Calculated properties

We ran DFT-PBEsol on InScPo2 (space group P-3m1) and found that its formation energy from the elements is -0.6 eV atom⁻¹.

We ran DFT-PBEsol on Ag6Ni (space group I4/mmm) and found that its formation energy from the elements is 0.1 eV atom⁻¹.

We ran DFT-PBEsol on AgSc2CSn (space group P4/mmm) and found that its formation energy from the elements is -0.4 eV atom⁻¹.

We ran hybrid DFT (HSE06) on GaAl2Fe3 (space group P-3m1) (remark: doubtful: it includes the strain energy of another functional's geometry) and found that its formation energy from the elements is 0.1 eV atom⁻¹.

When NiFe3 (space group Cmmm) is calculated with r²SCAN+rVV10 (remark: doubtful: it includes the strain energy of another functional's geometry), the formation energy from the elements is 0.0 eV atom⁻¹.

We ran RPA@PBEsol on Fe3Ge (space group Fm-3m) (spins ferromagnetic) (remark: doubtful: it includes the strain energy of another functional's geometry) and found that its formation energy from the elements is -0.1 eV atom⁻¹.

When BiMoTi2Zr4 (space group Amm2) is calculated with MACE-MPA-0 (machine-learned potential), the formation energy from the elements is 0.0 eV atom⁻¹.

We ran vdW-DF on Ni2MgO5 (space group Cmcm) (spins ferromagnetic) (remark: doubtful: it includes the strain energy of another functional's geometry) and found that its formation energy from the elements is -1.2 eV atom⁻¹.

When Ta2HfS2Se4 (space group P3m1) is calculated with TM (remark: doubtful: it includes the strain energy of another functional's geometry), the formation energy from the elements is -1.1 eV atom⁻¹.

When Al3N2Sb (space group Immm) is calculated with DFT-PBEsol, the formation energy from the elements is -0.3 eV atom⁻¹.

We ran hybrid DFT (HSE06) on ZnCd4Se3STe (space group C2) (C2 order with 50% unlike pairs) and found that its formation energy from the elements is -0.7 eV atom⁻¹.

When Hf2CaSrO6 (space group P4/mmm) is calculated with DFT-PBEsol, the formation energy from the elements is -3.4 eV atom⁻¹.

When LaLuAl2O6 (space group P-3m1) is calculated with DFT (LDA) (remark: doubtful: it includes the strain energy of another functional's geometry), the formation energy from the elements is -3.5 eV atom⁻¹.

We ran DFT (r2SCAN) on Mn2FeAl3 (space group P4/mmm) (remark: doubtful: it includes the strain energy of another functional's geometry) and found that its formation energy from the elements is -0.2 eV atom⁻¹.

When Ta8CP3 (space group P422) is calculated with SevenNet-l3i5 (machine-learned potential), the formation energy from the elements is -0.5 eV atom⁻¹.

We ran hybrid DFT (HSE06) on AgPt2Mg6 (space group P-3m1) and found that its formation energy from the elements is -0.5 eV atom⁻¹.

When Ag2NiY3 (space group P4/mmm) is calculated with DFT (r2SCAN), the formation energy from the elements is -0.3 eV atom⁻¹.

When ordered AlP0.4As0.6 (space group Imm2) is calculated with DFT-PBEsol, the formation energy from the elements is -0.5 eV atom⁻¹.

When ZnBaSb2 (space group I4/mmm) is calculated with DFT-PBEsol, the formation energy from the elements is -0.6 eV atom⁻¹.

When Nb2SeS (space group Fmm2) is calculated with DFT-PBEsol, the formation energy from the elements is -0.9 eV atom⁻¹.

When C3H9IGe (space group P21/m) is calculated with SG4 (remark: doubtful: it includes the strain energy of another functional's geometry), the formation energy from the elements is -0.2 eV atom⁻¹.

When WVAs2 (space group Pmc21) is calculated with hybrid DFT (HSE06), the formation energy from the elements is -0.3 eV atom⁻¹.

When BiHg2BaSb (space group P21/m) is calculated with DFT-PBEsol, the formation energy from the elements is -0.4 eV atom⁻¹.

When SnTi2HfS8 (space group P3m1) is calculated with rVV10, the formation energy from the elements is -1.2 eV atom⁻¹.

When Hf2Si (space group P-62m) is calculated with DFT-PBEsol, the formation energy from the elements is -0.7 eV atom⁻¹. Experiment gives Hf2Si (I4/mcm) a formation enthalpy of -190 kJ/mol (298 K).

We ran DFT-PBEsol on HfCu2Cs2Se4 (space group P1) and found that its formation energy from the elements is -0.9 eV atom⁻¹.

When Mg3HfTi2Pt6 (space group Cmmm) is calculated with DFT (r2SCAN), the formation energy from the elements is -1.0 eV atom⁻¹.

We ran PBEsol+D3 on CsMgZn3As3 (space group Pmm2) and found that its formation energy from the elements is -0.4 eV atom⁻¹.

We ran DFT-PBEsol on MgSbTe2Br (space group C2/m) and found that its formation energy from the elements is -0.6 eV atom⁻¹.

We ran DFT-PBEsol on TaLi3S3Te (space group R3m) and found that its formation energy from the elements is -1.0 eV atom⁻¹.

We ran DFT-PBEsol on ZnSn2MgTe4 (space group P2/m) and found that its formation energy from the elements is -0.4 eV atom⁻¹.

When AgAuLa2Mg4 (space group Amm2) (Amm2 order with 44% unlike pairs) is calculated with DFT (r2SCAN), the formation energy from the elements is -0.4 eV atom⁻¹.